DFT results

diffusion of the interstitial F along the Σ5 (310)[001] symmetric tilt grain boundary in fluorite NiSi2 was studied in RPBE (remark: not checked against measurements), where its migration energy barrier in the [001] direction equals 1.79 eV, its migration energy barrier in the [1-30] direction equals 1.79 eV, its minimum migration barrier over directions, relative to the bulk value equals 0.88 eV and its migration barrier in the easiest direction minus the bulk's, plus the segregation energy equals -1.25 eV.